When c-Ge (Fd-3m) containing 1.4×10²¹ Ti atoms per cm³ on lattice sites (3.12 at.%) (periodic dopants in the neutral charge state, undoped r2SCAN lattice vectors, spin-orbit effects omitted, bottom of the conduction band taken at L) is calculated with HSE06 on r²SCAN geometries (remark: not checked against measurements; other states lie between the host-like edges), the theoretical doped-supercell band gap (filled to empty bands, sampled k-points) is 0.970 eV.